1. MnCaCl6 (C2, #5): r2SCAN+U+rVV10 formation energy -1.6 eV/atom
2. ZnSn0.75Si0.25As2 (I-42d, #122), random solid solution: r2SCAN+rVV10 formation energy -0.2 eV/atom
3. Sc5Si0.75Ga2.25 (P6_3/mcm, #193), random solid solution: DFT (r2SCAN) formation energy -0.7 eV/atom
4. GeTe0.756Se0.244 (R3m, #160), random solid solution: r2SCAN+rVV10 formation energy -0.1 eV/atom